DFT results

GaIn₄Mg₅ in P4/mmm, Pb_In defect (site 2 of 2), 1 in 16; r2SCAN (remark: doubtful); substitution energy E_sub: 0.2 eV
K₅RbP₂ in P3m1; OFR2 (remark: doubtful: the gap is so narrow that the bands may be inverted); directional harmonic mean hole mass ⟨1/mh*⟩⁻¹: 1.784 m0